crystal, space group, functional, result
rubidium lithium neptunium oxide Rb₂LiNp₃O₁₂, R-3m, r2SCAN, number of electrons in occupied 4p states per Rb atom 6.0; centre of gravity of the occupied Rb 4p states with respect to the top of the valence band -9.56 eV; number of electrons in occupied 6d states per Np atom 1.7; centre of gravity of the occupied Np 6d states with respect to the top of the valence band -3.53 eV; number of electrons in occupied 5f states per Np atom 3.5; centre of gravity of the occupied Np 5f states with respect to the top of the valence band -2.22 eV
Au-Zn-Ga compound Au₂ZnGa, C2/c, r2SCAN, number of electrons in occupied 5d states per Au atom 9.7; DOS-weighted average of E − E_F over occupied Au 5d states -4.94 eV; number of electrons in occupied 3d states per Zn atom 10; DOS-weighted average of E − E_F over occupied Zn 3d states -7.63 eV; number of electrons in occupied 4s states per Ga atom 1.5; DOS-weighted average of E − E_F over occupied Ga 4s states -6.28 eV
sodium yttrium uranium selenide Na₃YU₂Se₆, C2/m, r2SCAN+rVV10, number of electrons in occupied 4d states per Y atom 1.8; number of electrons in occupied 6d states per U atom 2.0; number of electrons in occupied 5f states per U atom 3.2; centre of gravity of the occupied U 5f states with respect to the top of the valence band -0.34 eV; number of electrons in occupied 4p states per Se atom 4.7; centre of gravity of the occupied Se 4p states with respect to the top of the valence band -3.47 eV
barium copper chromium selenide BaCuCrSe₃, P2₁/m, r2SCAN, number of electrons in occupied 5p states per Ba atom 6.0; centre of gravity of the occupied Ba 5p states with respect to the top of the valence band -13.74 eV; number of electrons in occupied 3d states per Cu atom 9.8; centre of gravity of the occupied Cu 3d states with respect to the top of the valence band -2.31 eV; number of electrons in occupied 3d states per Cr atom 4.7; centre of gravity of the occupied Cr 3d states with respect to the top of the valence band -2.87 eV
YAuGeTe₃, Cmcm, r2SCAN+rVV10, number of electrons in occupied 5s states per Te atom 1.8; DOS-weighted average of E − E_F over occupied Te 5s states -11.50 eV; number of electrons in occupied 5p states per Te atom 4.4; DOS-weighted average of E − E_F over occupied Te 5p states -2.95 eV
LaTeCl, P4/nmm, r2SCAN+rVV10, number of electrons in occupied 5d states per La atom 1.7; number of electrons in occupied 4f states per La atom 0.2; centre of gravity of the occupied La 4f states with respect to the top of the valence band -1.93 eV; number of electrons in occupied 5s states per Te atom 1.7; centre of gravity of the occupied Te 5s states with respect to the top of the valence band -10.11 eV; number of electrons in occupied 5p states per Te atom 4.5
Ta-Nb-W compound TaNb₂W, F-43m, r2SCAN, number of electrons in occupied 5d states per Ta atom 4.0; DOS-weighted average of E − E_F over occupied Ta 5d states -1.83 eV; number of electrons in occupied 4d states per Nb atom 4.3; DOS-weighted average of E − E_F over occupied Nb 4d states -1.82 eV; number of electrons in occupied 5d states per W atom 4.9; DOS-weighted average of E − E_F over occupied W 5d states -1.90 eV
Y-Mg-Cu compound Y₂Mg₂Cu, Ibam, r2SCAN, number of electrons in occupied 4d states per Y atom 2.4; DOS-weighted average of E − E_F over occupied Y 4d states -1.28 eV; number of electrons in occupied 3d states per Cu atom 9.8; DOS-weighted average of E − E_F over occupied Cu 3d states -3.35 eV
Sc2CoGeSi, C2/m, r2SCAN, number of electrons in occupied 3d states per Sc atom 1.9; DOS-weighted average of E − E_F over occupied Sc 3d states -2.07 eV; number of electrons in occupied 3d states per Co atom 8.0; DOS-weighted average of E − E_F over occupied Co 3d states -2.00 eV; number of electrons in occupied 4s states per Ge atom 1.4; DOS-weighted average of E − E_F over occupied Ge 4s states -9.00 eV
Y-Au-Ga compound YAu₂Ga₃, C2/m, r2SCAN, number of electrons in occupied 4d states per Y atom 2.1; DOS-weighted average of E − E_F over occupied Y 4d states -2.81 eV; number of electrons in occupied 5d states per Au atom 9.5; DOS-weighted average of E − E_F over occupied Au 5d states -5.37 eV; number of electrons in occupied 4s states per Ga atom 1.2; DOS-weighted average of E − E_F over occupied Ga 4s states -6.52 eV
Rb2BiPuTe4, P2/m, r2SCAN+rVV10, number of electrons in occupied 5f states per Pu atom 5.3; centre of gravity of the occupied Pu 5f states with respect to the top of the valence band -0.78 eV; number of electrons in occupied 5s states per Te atom 1.7; centre of gravity of the occupied Te 5s states with respect to the top of the valence band -10.38 eV; number of electrons in occupied 5p states per Te atom 4.7; centre of gravity of the occupied Te 5p states with respect to the top of the valence band -1.91 eV
Sr-Rh-Pd-Bi compound Sr₂RhPd₃Bi₄, P-4m2, r2SCAN+rVV10, number of electrons in occupied 4d states per Rh atom 8.6; DOS-weighted average of E − E_F over occupied Rh 4d states -2.01 eV; number of electrons in occupied 4d states per Pd atom 9.4; DOS-weighted average of E − E_F over occupied Pd 4d states -3.15 eV; number of electrons in occupied 6s states per Bi atom 1.8; DOS-weighted average of E − E_F over occupied Bi 6s states -11.34 eV
YOF, Pbca, r2SCAN, number of electrons in occupied 4d states per Y atom 1.1; centre of gravity of the occupied Y 4d states with respect to the top of the valence band -2.80 eV; number of electrons in occupied 2p states per O atom 4.9; centre of gravity of the occupied O 2p states with respect to the top of the valence band -1.38 eV; number of electrons in occupied 2p states per F atom 5.6; centre of gravity of the occupied F 2p states with respect to the top of the valence band -4.46 eV
BaPtZn, P63/mmc, r2SCAN, number of electrons in occupied 5p states per Ba atom 6.0; DOS-weighted average of E − E_F over occupied Ba 5p states -13.88 eV; number of electrons in occupied 5d states per Pt atom 9.5; DOS-weighted average of E − E_F over occupied Pt 5d states -3.00 eV; number of electrons in occupied 3d states per Zn atom 10; DOS-weighted average of E − E_F over occupied Zn 3d states -7.53 eV
C₁₇H₁₀F₆N₂NiOS₂, P-1, r2SCAN+rVV10, number of electrons in occupied 2p states per N atom 3.9; centre of gravity of the occupied N 2p states with respect to the top of the valence band -5.25 eV; number of electrons in occupied 1s states per H atom 0.6; centre of gravity of the occupied H 1s states with respect to the top of the valence band -6.30 eV; number of electrons in occupied 3d states per Ni atom 8.5; centre of gravity of the occupied Ni 3d states with respect to the top of the valence band -1.71 eV
Ti3Au2Ga, P4/mmm, r2SCAN, number of electrons in occupied 4p states per Ga atom 2.5; DOS-weighted average of E − E_F over occupied Ga 4p states -3.23 eV
Sr2Pd4AgSn3, P-4m2, r2SCAN, number of electrons in occupied 4d states per Pd atom 9.4; DOS-weighted average of E − E_F over occupied Pd 4d states -3.09 eV; number of electrons in occupied 4d states per Ag atom 9.9; DOS-weighted average of E − E_F over occupied Ag 4d states -4.68 eV; number of electrons in occupied 5s states per Sn atom 1.5; DOS-weighted average of E − E_F over occupied Sn 5s states -7.56 eV
yttrium bismuth sulfide Y₂BiS, R-3m, r2SCAN+rVV10, number of electrons in occupied 4d states per Y atom 2.1; number of electrons in occupied 6s states per Bi atom 1.6; DOS-weighted average of E − E_F over occupied Bi 6s states -11.19 eV; number of electrons in occupied 6p states per Bi atom 3.8; DOS-weighted average of E − E_F over occupied Bi 6p states -2.60 eV; number of electrons in occupied 3p states per S atom 4.7
Y4Pt2In5, P2/m, r2SCAN, number of electrons in occupied 4d states per Y atom 2.0; DOS-weighted average of E − E_F over occupied Y 4d states -2.46 eV; number of electrons in occupied 5d states per Pt atom 9.0; DOS-weighted average of E − E_F over occupied Pt 5d states -3.60 eV; number of electrons in occupied 5s states per In atom 1.1; DOS-weighted average of E − E_F over occupied In 5s states -5.60 eV
SrHAsO4, P2/c, r2SCAN, number of electrons in occupied 2p states per O atom 5.0; centre of gravity of the occupied O 2p states with respect to the top of the valence band -2.30 eV
francium silver fluoride FrAg₂F₇, C2/c, r2SCAN, number of electrons in occupied 4d states per Ag atom 8.9; centre of gravity of the occupied Ag 4d states with respect to the top of the valence band -3.13 eV; number of electrons in occupied 2p states per F atom 5.6; centre of gravity of the occupied F 2p states with respect to the top of the valence band -2.23 eV
potassium cobalt silver hydride K₂CoAgH₆, P-3m1, r2SCAN, number of electrons in occupied 1s states per H atom 1.3; centre of gravity of the occupied H 1s states with respect to the top of the valence band -3.08 eV
CrTi(PO4)3, P1, r2SCAN+U, number of electrons in occupied 3d states per Cr atom 3.9; centre of gravity of the occupied Cr 3d states with respect to the top of the valence band -3.93 eV; number of electrons in occupied 3d states per Ti atom 1.9; centre of gravity of the occupied Ti 3d states with respect to the top of the valence band -4.09 eV; number of electrons in occupied 3p states per P atom 1.0; centre of gravity of the occupied P 3p states with respect to the top of the valence band -5.28 eV
Ti-V-Co compound Ti₅VCo₄, P4/mmm, r2SCAN, number of electrons in occupied 3d states per Ti atom 3.0; DOS-weighted average of E − E_F over occupied Ti 3d states -2.06 eV; number of electrons in occupied 3d states per V atom 4.0; DOS-weighted average of E − E_F over occupied V 3d states -1.20 eV; number of electrons in occupied 3d states per Co atom 7.8; DOS-weighted average of E − E_F over occupied Co 3d states -2.56 eV
La2Ni4ZnSn3, P-4m2, r2SCAN, number of electrons in occupied 3d states per Zn atom 10; DOS-weighted average of E − E_F over occupied Zn 3d states -7.25 eV; number of electrons in occupied 5s states per Sn atom 1.4; DOS-weighted average of E − E_F over occupied Sn 5s states -7.76 eV; number of electrons in occupied 5p states per Sn atom 3.0; DOS-weighted average of E − E_F over occupied Sn 5p states -2.75 eV
Si₃O₂Cl₈, Pnma, r2SCAN+rVV10, number of electrons in occupied 3p states per Si atom 1.1; centre of gravity of the occupied Si 3p states with respect to the top of the valence band -3.75 eV; number of electrons in occupied 2p states per O atom 5.2; centre of gravity of the occupied O 2p states with respect to the top of the valence band -3.57 eV; number of electrons in occupied 3p states per Cl atom 5.3; centre of gravity of the occupied Cl 3p states with respect to the top of the valence band -1.48 eV
Sc-Mg-Cu compound Sc₅MgCu₄, P4/mmm, r2SCAN, number of electrons in occupied 3d states per Sc atom 2.0; DOS-weighted average of E − E_F over occupied Sc 3d states -1.74 eV; number of electrons in occupied 3d states per Cu atom 9.7; DOS-weighted average of E − E_F over occupied Cu 3d states -3.39 eV
Ca-Y-Pd-Sn compound CaYPd₄Sn₂, P-6m2, r2SCAN, number of electrons in occupied 5p states per Sn atom 3.0; DOS-weighted average of E − E_F over occupied Sn 5p states -2.93 eV
La₃WO₆Cl₃, P6₃/m, r2SCAN, number of electrons in occupied 2p states per O atom 4.8; centre of gravity of the occupied O 2p states with respect to the top of the valence band -2.01 eV; number of electrons in occupied 3p states per Cl atom 5.4; centre of gravity of the occupied Cl 3p states with respect to the top of the valence band -1.53 eV
Rh-Zn compound RhZn₆, Fm-3m, r2SCAN, number of electrons in occupied 4d states per Rh atom 8.8; DOS-weighted average of E − E_F over occupied Rh 4d states -3.15 eV; number of electrons in occupied 3d states per Zn atom 10; DOS-weighted average of E − E_F over occupied Zn 3d states -8.01 eV
C₈H₂₄Ge₄MnN₂S₁₀, I-4, r2SCAN+rVV10, number of electrons in occupied 2p states per N atom 2.3; centre of gravity of the occupied N 2p states with respect to the top of the valence band -7.32 eV; number of electrons in occupied 1s states per H atom 0.6; centre of gravity of the occupied H 1s states with respect to the top of the valence band -6.43 eV; number of electrons in occupied 3d states per Mn atom 5.3; centre of gravity of the occupied Mn 3d states with respect to the top of the valence band -2.25 eV
lanthanum ruthenium antimonide LaRuSb₃, Pbcm, r2SCAN+rVV10, number of electrons in occupied 5s states per Sb atom 1.6; DOS-weighted average of E − E_F over occupied Sb 5s states -9.62 eV; number of electrons in occupied 5p states per Sb atom 3.3; DOS-weighted average of E − E_F over occupied Sb 5p states -3.21 eV